Compound & Space group & Theory & Formation energy [eV per atom] \\
\hline
GeSc$_{2}$Te$_{4}$ & I$\bar{4}$m2 & PBEsol & -0.81 \\
BN$_{4}$Sc$_{3}$ & Imm2 & RPA@r²SCAN & -1.27 \\
Mn-Al compound MnAl$_{2}$ & P4/mmm & PET-OMat-S (machine-learned potential) & -0.22 \\
hafnium zirconium tin sulfide HfZrSnS$_{6}$ & P3m1 & PBEsol & -0.94 \\